DFT results

monoclinic hafnia (space group #14), W–Si complex (W_{Hf}–Si_{Hf}), charge -2, spin 1, about C1 symmetry, nucleus: Hf with 7 O at 2.07 to 2.22 Å, 3.16 Å from the atom with the most spin | HSE06 hybrid DFT (remark: may be spin-contaminated) | net spin within the atom's Voronoi cell 0.001 electrons | atomic s spin population ρs (PAW sphere) 0.001 electrons | integrated d spin density inside the atomic PAW sphere -0.001 electrons
4H-silicon carbide, vanadium dopant on a Si site next to an As dopant on a Si site, 4H polytype, charge +1, spin 1/2, on the hexagonal site of Si and the quasi-cubic site of Si, about Cs symmetry, nucleus: Si with 4 C at 1.86 to 1.89 Å, 3.11 Å from the atom with the most spin, mean of 2 alike | r2SCAN on HSE06 geometries | net spin within the atom's Voronoi cell 0.010 electrons
silicon, Sn–Au complex (Sn_{Si}–Au_{Si}), charge 0, spin 1/2, about Cs symmetry, nucleus: Si with 3 Si at 2.32 to 2.37 Å and 1 Au at 2.40 Å, with the most spin, mean of 2 alike | DD-PBE0 on HSE06 geometries | net spin within the atom's Voronoi cell 0.173 electrons